First-principles data

Al6PAs5 (#156) by PBEsol -> lattice constant a 3.993 Å, lattice constant c 19.55 Å, mass density 3.491 g/cc, nearest-neighbor distance averaged over all atoms 2.435 Å
Ti2SiN (#166) by r2SCAN -> lattice constant a 2.985 Å, lattice constant c 19.53 Å, mass density 4.557 g/cc, nearest-neighbor distance averaged over all atoms 2.236 Å, minimum first-shell distance around Si 2.712 Å, longest Si–neighbour distance in the first coordination sphere 2.985 Å
HfTi2TaSi8 (#6), under an applied pressure of 8 GPa by r2SCAN -> lattice constant a 7.044 Å, b 3.552 Å, lattice constant c 6.991 Å, mass density 6.668 g/cc, nearest-neighbor distance averaged over all atoms 2.478 Å, minimum first-shell distance around Ta 2.586 Å
Y2Re4SiGeC2 (Amm2), -3.6% biaxial strain in the (001) plane by r2SCAN -> lattice constant a 7.085 Å, b 3.820 Å, lattice constant c 11.25 Å, mass density 11.43 g/cc, nearest-neighbor distance averaged over all atoms 2.183 Å, minimum first-shell distance around C 1.936 Å
Cr2NiB2 (#63) by PBE -> lattice constant a 2.968 Å, b 9.475 Å, lattice constant c 12.60 Å
ReCl6 (R-3) by r²SCAN+rVV10 -> lattice constant a 5.930 Å, lattice constant c 16.24 Å, mass density 4.018 g/cc, nearest-neighbor distance averaged over all atoms 2.284 Å, minimum first-shell distance around Cl 2.284 Å, longest Cl–neighbour distance in the first coordination sphere 2.284 Å
In3P2As (#44), +4.5% axial strain in the [100] direction by PBE -> lattice constant a 4.461 Å, b 12.81 Å, lattice constant c 5.884 Å, mass density 4.755 g/cc, nearest-neighbor distance averaged over all atoms 2.600 Å, minimum first-shell distance around P 2.584 Å
Pd3Nb2Se8 (#55), -1.2% isotropic strain within the (010) plane by PBE -> lattice constant a 11.10 Å, b 15.69 Å, lattice constant c 3.569 Å, mass density 6.076 g/cc, nearest-neighbor distance averaged over all atoms 2.492 Å, minimum first-shell distance around Se 2.464 Å
MnFeNi6 (Cmmm), +1.5% biaxial strain in the (001) plane by PBEsol -> lattice constant a 7.104 Å, b 14.21 Å, lattice constant c 3.442 Å, mass density 8.849 g/cc, nearest-neighbor distance averaged over all atoms 2.459 Å, minimum first-shell distance around Mn 2.469 Å
Al2AsSb (#115), P222 atomic arrangement by PBEsol -> lattice constant a 4.191 Å, lattice constant c 5.922 Å, mass density 4.002 g/cc, nearest-neighbor distance averaged over all atoms 2.534 Å
Fe3Co3Zn2C2 (#99), -1% isotropic strain within the (001) plane by PBEsol -> lattice constant a 3.669 Å, lattice constant c 7.456 Å, mass density 8.256 g/cc, nearest-neighbor distance averaged over all atoms 1.991 Å, minimum first-shell distance around C 1.835 Å, longest C–neighbour distance in the first coordination sphere 1.874 Å
CuInC2O6 (R-3) by PBE -> lattice constant a 4.850 Å, lattice constant c 16.09 Å, mass density 4.534 g/cc, nearest-neighbor distance averaged over all atoms 1.487 Å, minimum first-shell distance around In 2.203 Å, longest In–neighbour distance in the first coordination sphere 2.203 Å
ZrMoN2 (P-6m2) by PBEsol -> lattice constant a 2.980 Å, lattice constant c 5.571 Å, mass density 8.337 g/cc, nearest-neighbor distance averaged over all atoms 2.179 Å, minimum first-shell distance around Mo 2.142 Å, longest Mo–neighbour distance in the first coordination sphere 2.142 Å
HfZrTe2Se2, two-dimensional crystal by PBE -> lattice constant a 3.870 Å, b 6.672 Å, nearest-neighbor distance averaged over all atoms 2.750 Å, distance between the outermost atomic planes 3.392 Å, minimum first-shell distance around Te 2.912 Å, longest Te–neighbour distance in the first coordination sphere 2.932 Å
AuIn2Sb2 (P-3m1), at 2 GPa by PBE (remark: doubtful: the cells may differ in a second way, such as a distortion that only some of them made, so their differences needn't come from the stated change) -> lattice constant a 3.322 Å, lattice constant c 25.83 Å, mass density 9.013 g/cc, nearest-neighbor distance averaged over all atoms 3.134 Å, (V − V_0)/V_0 -4.184 %
InGa2Al3P6 (#8), -1.6% axial strain in the [001] direction by PBEsol -> lattice constant a 12.98 Å, b 3.926 Å, lattice constant c 10.88 Å, mass density 3.437 g/cc, nearest-neighbor distance averaged over all atoms 2.367 Å, minimum first-shell distance around P 2.339 Å